DFT (r2SCAN) predicts that a (211)-oriented cubic Ca₂Au₆Si surface [Fm-3m, cubic] has a work function Φ of 3.85 eV.

r2SCAN+rVV10 gives the (102) surface of Sc2SbS [Pnma] a work function Φ of 3.53 eV.

DFT (r2SCAN) gives the (20-1) surface of Fe8Ga2Sn [C2/m] a work function Φ of 4.51 eV.

DFT (r2SCAN) gives a (211)-oriented orthorhombic ScAgAl₂ surface [Pnma, orthorhombic] a work function Φ of 4.25 eV.